Simulation summary

Task: estimate the DFT-PBEsol result for a neutral vacancy on the La sublattice (V_La) (12-fold site) in La₂Pd₅Ge₂ (lanthanum palladium germanide) (P4/mmm, tetragonal) (36-atom simulation cell).
Answer: mean density of states in a window of roughly ±0.4 eV centred on E_F 0.544 states/eV per atom

Task: estimate the DFT-PBEsol result for Ag substituting for Ru in Mn4RuCo3 (Pmmm) (1 in 4).
Answer: mean density of states in a window of roughly ±0.4 eV centred on E_F 0.919 states/eV per atom, spin polarisation in the vicinity of the Fermi level 59.92 %, total spin magnetic moment of the cell 62.26 Bohr magnetons and maximum local spin moment 2.857 Bohr magnetons

Q: What does HSEsol give for MoGeSi (Fmm2, orthorhombic)?
A: The mean density of states in a window of roughly ±0.4 eV centred on E_F is 0.078 states/eV per atom.

Task: estimate the DFT (r2SCAN) result for a neutral Mn-on-Mg antisite (next to 2 Ga and 10 Mg) in Mg14MnGa (P-6m2) (48-atom cell).
Answer: mean density of states in a window of roughly ±0.4 eV centred on E_F 0.400 states/eV per atom, spin polarisation in the vicinity of the Fermi level -21.73 %, total spin magnetic moment of the cell 16.25 Bohr magnetons and maximum local spin moment 4.391 Bohr magnetons

Q: What does hybrid DFT (HSE06) give for C-site N (N_C) in Mo₂PtC (molybdenum platinum carbide) (P3̄m1, trigonal) (site fraction 1/9)?
A: The mean density of states in a window of roughly ±0.4 eV centred on E_F is 0.520 states/eV per atom.

Q: What does BEEF-vdW give for the Au-Ag-Zn-Al compound Au₄AgZn₂Al (R3̄m, rhombohedral)?
A: The mean density of states in a window of roughly ±0.4 eV centred on E_F is 0.264 states/eV per atom.

Task: estimate the r2SCAN+SOC result for a neutral vacancy on the In sublattice (V_In) in Sr-In-Sn compound SrInSn₄ (Immm, orthorhombic) (24-atom simulation cell).
Answer: mean density of states in a window of roughly ±0.4 eV centred on E_F 0.387 states/eV per atom

Q: What does DFT-PBEsol give for the neutral La self-interstitial (Laᵢ) in BaLaTi₂O₅ (barium lanthanum titanium oxide) (P4/mmm, tetragonal) (36-atom simulation cell)?
A: The mean density of states in a window of roughly ±0.4 eV centred on E_F is 0.377 states/eV per atom.

Task: estimate the HISS result for a neutral N interstitial in Pd5AuCu2 (I4/mmm) (32-atom cell).
Answer: mean density of states in a window of roughly ±0.4 eV centred on E_F 0.486 states/eV per atom

Task: estimate the DFT (r2SCAN) result for the neutral Ag self-interstitial (Agᵢ) in Ag₂GeTe₃ (Cm, monoclinic) (30-atom simulation cell).
Answer: mean density of states in a window of roughly ±0.4 eV centred on E_F 0.226 states/eV per atom

Task: estimate the HISS result for Ga-site Ge (Ge_Ga) (site 1 of 3) in Ca-Mg-Ga compound Ca₄MgGa₃ (P4/mmm, tetragonal) (site fraction 1/12).
Answer: mean density of states in a window of roughly ±0.4 eV centred on E_F 0.354 states/eV per atom

Q: What does LDA+U give for Co substituting for Ni (site 1 of 2) in SrNi4O8 (R-3m) (25% Co)?
A: The mean density of states in a window of roughly ±0.4 eV centred on E_F is 0.281 states/eV per atom, the spin polarisation in the vicinity of the Fermi level is 99.86 %, the total spin magnetic moment of the cell is 1 Bohr magnetons and the maximum local spin moment is 0.541 Bohr magnetons.

Task: estimate the r2SCAN+SOC result for InAl₅N₅As (P3m1, trigonal).
Answer: mean density of states in a window of roughly ±0.4 eV centred on E_F 0.088 states/eV per atom

Q: What does HSE12s give for ordered Ba₀.₅Ca₀.₅RhGe (P4mm, tetragonal)?
A: The mean density of states in a window of roughly ±0.4 eV centred on E_F is 0.406 states/eV per atom.

Q: What does r2SCAN+SOC give for the Ag-Zn-Ga compound Ag₈Zn₂Ga (C2/m, monoclinic)?
A: The mean density of states in a window of roughly ±0.4 eV centred on E_F is 0.262 states/eV per atom.

Q: What does hybrid DFT (HSE06) give for Pd-site Zn (Zn_Pd) (13-fold site) in Pd-Au-Al compound Pd₃Au₂Al (Cmmm, orthorhombic) (8.33% Zn doping)?
A: The mean density of states in a window of roughly ±0.4 eV centred on E_F is 0.226 states/eV per atom.

Q: What does optPBE-vdW give for the Nb-Rh-Ni compound NbRhNi (Amm2, orthorhombic)?
A: The mean density of states in a window of roughly ±0.4 eV centred on E_F is 0.747 states/eV per atom.

Task: estimate the r2SCAN+SOC result for a neutral vacancy on the Zn sublattice (V_Zn) in Sr-Mg-Zn compound SrMg₂Zn₂ (I4/mmm, tetragonal) (25-atom simulation cell).
Answer: mean density of states in a window of roughly ±0.4 eV centred on E_F 0.574 states/eV per atom

Task: estimate the DFT (r2SCAN) result for Co-site Sb (Sb_Co) in delafossite PtCoO₂ (site fraction 1/7).
Answer: mean density of states in a window of roughly ±0.4 eV centred on E_F 0.436 states/eV per atom

Q: What does r2SCAN+SOC give for Al-site In (In_Al) (4-fold site) in Al₄Hf₂NbC₆ (aluminum hafnium niobium carbide) (R3̄m, rhombohedral) (site fraction 1/16)?
A: The mean density of states in a window of roughly ±0.4 eV centred on E_F is 0.173 states/eV per atom.

Task: estimate the hybrid DFT (HSE06) result for a neutral vacancy on the As sublattice (V_As) (site 1 of 2) in Y₄As₃Te (P6₃/mmc, hexagonal) (48-atom simulation cell).
Answer: mean density of states in a window of roughly ±0.4 eV centred on E_F 0.259 states/eV per atom

Q: What does OFR2 give for Co-site Mn (Mn_Co) in CoPdP (cobalt palladium phosphide) (P4/nmm, tetragonal) (site fraction 1/8)?
A: The mean density of states in a window of roughly ±0.4 eV centred on E_F is 0.399 states/eV per atom.

Q: What does MGGAC give for MgCo2P2 (I4/mmm)?
A: The mean density of states in a window of roughly ±0.4 eV centred on E_F is 0.546 states/eV per atom.

Q: What does v2-sregTM give for BiInNi₂O₆ (bismuth indium nickel oxide) (R3, rhombohedral)?
A: The mean density of states in a window of roughly ±0.4 eV centred on E_F is 0.414 states/eV per atom.

Q: What does DFT-PBEsol give for Ag-site Ni (Ni_Ag) in CaAgZnSi₂ (calcium silver zinc silicide) (I4̄m2, tetragonal) (site fraction 1/5)?
A: The mean density of states in a window of roughly ±0.4 eV centred on E_F is 0.231 states/eV per atom.

Task: estimate the r2SCAN+rVV10+SOC result for Sb substituting for S (site 1 of 3) in Pt3TeS3Se2 (P3m1) (1 in 12).
Answer: mean density of states in a window of roughly ±0.4 eV centred on E_F 0.204 states/eV per atom

Task: estimate the rMS-RPBEl result for Ti₂WTa₂C₅ (titanium tungsten tantalum carbide) (R3̄m, rhombohedral).
Answer: mean density of states in a window of roughly ±0.4 eV centred on E_F 0.312 states/eV per atom

Q: What does DFT (LDA) give for O-site F (F_O) (site 8 of 8) in HfNbTi₂O₈ (hafnium niobium titanium oxide) (Pmm2, orthorhombic) (site fraction 1/16)?
A: The mean density of states in a window of roughly ±0.4 eV centred on E_F is 0.341 states/eV per atom.

Task: estimate the MS1 result for a neutral In interstitial in La2Rh4InSn3 (P-4m2) (30-atom cell).
Answer: mean density of states in a window of roughly ±0.4 eV centred on E_F 0.550 states/eV per atom

Q: What does hybrid DFT (HSE06) give for W-site Zr (Zr_W) (next to 9 Al and 3 Cu) in W-Ag-Cu-Al compound W₂AgCuAl₈ (P312, trigonal) (site fraction 1/6)?
A: The mean density of states in a window of roughly ±0.4 eV centred on E_F is 0.364 states/eV per atom.

Q: What does r2SCAN+rVV10 give for the Mn-Ga compound MnGa₅ (I4/mcm, tetragonal)?
A: The mean density of states in a window of roughly ±0.4 eV centred on E_F is 0.435 states/eV per atom, the spin polarisation in the vicinity of the Fermi level is -47.44 % and the maximum local spin moment is 2.857 Bohr magnetons.

Task: estimate the DFT (r2SCAN) result for Nb-site Zn (Zn_Nb) (site 1 of 3) in 4H-niobium diselenide (6.25% Zn doping) (remark: doubtful: the cells may differ in a second way, such as a distortion that only some of them made, so their differences needn't come from the stated change).
Answer: mean density of states in a window of roughly ±0.4 eV centred on E_F 0.620 states/eV per atom